Computed values

a regular C-O bond near the interface of SiO2 on 4H-SiC(1-100), 0.4 Å into the amorphous SiO2 from interface 1, total charge 0, reaction: C-O + H2 → C-H + H-O by hybrid DFT (HSE06) (remark: one path at one site in one model; may include a change elsewhere in the stack; not checked against measurements) => energy of the initial state with respect to the neutral site plus free H2 0.41 eV, E_TS relative to neutral site + H2(g) 2.95 eV, final-state energy, E_FS, with the bare neutral site and H2 in the gas phase as the energy zero -1.21 eV